First-principles data

- Pt2HfGa [P6_3/mmc, #194]: r²SCAN quadrupole coupling size (Ga) 47.3 MHz, highest NQR line (Ga) 23.7 MHz
- Sc3RhPdPtGa3 [P-6]: r²SCAN quadrupole coupling size (Ga) 19.6 MHz, highest NQR line (Ga) 9.81 MHz
- HfTi2Se6 [P-31m, #162]: r2SCAN+rVV10 quadrupole coupling size (Ti) 11.5 MHz, highest NQR line (Ti) 2.46 MHz, field gradient Vzz (Se) -3.37 ×10²¹ V/m², field gradient's asymmetry (Se) 0.71
- K2Cu2Te5 [Cmcm, #63]: r2SCAN+rVV10 quadrupole coupling size (Cu) 25.8 MHz, highest NQR line (Cu) 13.3 MHz
- Sc5Mg2Pd2Ga [P4/mbm, #127]: r²SCAN quadrupole coupling size (Pd) 141 MHz, highest NQR line (Pd) 42.3 MHz, field gradient Vzz (Ga) 3.94 ×10²¹ V/m², field gradient's asymmetry (Ga) 0.00, quadrupole coupling size (Ga) 16.3 MHz, highest NQR line (Ga) 8.14 MHz
- Sr2MgPd4Sn3 [P-4m2, #115]: r²SCAN quadrupole coupling size (Mg) 4.97 MHz, highest NQR line (Mg) 1.49 MHz
- RbCoCr2O8 [P-1, #2]: r2SCAN+U quadrupole coupling size (Co) 18.8 MHz, highest NQR line (Co) 3.85 MHz, field gradient Vzz (Cr) 1.55 ×10²¹ V/m², field gradient's asymmetry (Cr) 0.97, quadrupole coupling size (Cr) 5.62 MHz, highest NQR line (Cr) 3.22 MHz
- BaCaZr2O6 [Imm2, #44]: r²SCAN quadrupole coupling size (Ca) 1.10 MHz, highest NQR line (Ca) 0.234 MHz, field gradient Vzz (Zr) -1.05 ×10²¹ V/m², field gradient's asymmetry (Zr) 0.39, quadrupole coupling size (Zr) 4.48 MHz, highest NQR line (Zr) 1.31 MHz
- CuPt-ordered In2SbAs: r2SCAN+rVV10 quadrupole coupling size (As) 22.2 MHz, highest NQR line (As) 11.1 MHz
- LuSbI6 [C2]: r2SCAN+rVV10 quadrupole coupling size (Sb) 16.8 MHz, highest NQR line (Sb) 4.99 MHz
- BaSrMg10 [Pmmm, #47]: r²SCAN quadrupole coupling size (Sr) 6.46 MHz, highest NQR line (Sr) 1.08 MHz
- LaNiPdAs2 [P4/nmm, #129]: r²SCAN quadrupole coupling size (Ni) 2.22 MHz, highest NQR line (Ni) 1.11 MHz
- CaZn(AsO4)(OH) [P212121]: r²SCAN quadrupole coupling size (Zn) 28.0 MHz, highest NQR line (Zn) 8.34 MHz, field gradient Vzz (H) 3.44 ×10²¹ V/m², field gradient's asymmetry (H) 0.02, quadrupole coupling size (H) 0.238 MHz, highest NQR line (H) 0.179 MHz
- KGaTi2O6 [C2/c, #15]: r²SCAN quadrupole coupling size (Ga) 9.52 MHz, highest NQR line (Ga) 5.49 MHz, field gradient Vzz (Ti) -1.74 ×10²¹ V/m², field gradient's asymmetry (Ti) 0.95, quadrupole coupling size (Ti) 10.4 MHz, highest NQR line (Ti) 2.02 MHz
- Sr2MgNi2 [Immm, #71]: r²SCAN quadrupole coupling size (Mg) 8.47 MHz, highest NQR line (Mg) 2.45 MHz, field gradient Vzz (Ni) -0.56 ×10²¹ V/m², field gradient's asymmetry (Ni) 0.73, quadrupole coupling size (Ni) 2.20 MHz, highest NQR line (Ni) 1.19 MHz
- LaGd2Mg3Pd2Au [Amm2, #38]: r²SCAN quadrupole coupling size (Gd) 133 MHz, highest NQR line (Gd) 68.4 MHz, field gradient Vzz (Pd) 9.97 ×10²¹ V/m², field gradient's asymmetry (Pd) 0.67, quadrupole coupling size (Pd) 159 MHz, highest NQR line (Pd) 44.5 MHz
- Zn2NI [Pnma]: r²SCAN quadrupole coupling size (I) 143 MHz, highest NQR line (I) 40.3 MHz
- Ca2Cu2Sn3 [C2/m, #12]: r²SCAN quadrupole coupling size (Cu) 5.81 MHz, highest NQR line (Cu) 2.91 MHz
- Ca2NiRhSb2 [Ibam, #72]: r²SCAN quadrupole coupling size (Ni) 13.8 MHz, highest NQR line (Ni) 7.28 MHz, field gradient Vzz (Rh) -2.62 ×10²¹ V/m², field gradient's asymmetry (Rh) 0.37, field gradient Vzz (Sb) -4.41 ×10²¹ V/m², field gradient's asymmetry (Sb) 0.38
- Bi2Cu2InO4S2 [I4/mmm, #139]: r2SCAN+rVV10 quadrupole coupling size (Cu) 16.7 MHz, highest NQR line (Cu) 8.34 MHz, field gradient Vzz (In) -0.85 ×10²¹ V/m², field gradient's asymmetry (In) 0.00, quadrupole coupling size (In) 15.9 MHz, highest NQR line (In) 2.66 MHz
- HfNb2Fe [Cmcm, #63]: r²SCAN quadrupole coupling size (Nb) 21.6 MHz, highest NQR line (Nb) 3.48 MHz, field gradient Vzz (Fe) 5.43 ×10²¹ V/m², field gradient's asymmetry (Fe) 0.32
- BaSr3In3 [R-3m, #166]: r²SCAN quadrupole coupling size (Sr) 35.6 MHz, highest NQR line (Sr) 5.92 MHz, field gradient Vzz (In) -14.6 ×10²¹ V/m², field gradient's asymmetry (In) 0.10, quadrupole coupling size (In) 272 MHz, highest NQR line (In) 45.3 MHz
- Sc3Cu2Ga [P4/mmm, #123]: r²SCAN quadrupole coupling size (Ga) 13.9 MHz, highest NQR line (Ga) 6.96 MHz
- K2NiF4-type Rb2MgF4 [I4/mmm, #139]: r²SCAN quadrupole coupling size (Mg) 3.76 MHz, highest NQR line (Mg) 1.13 MHz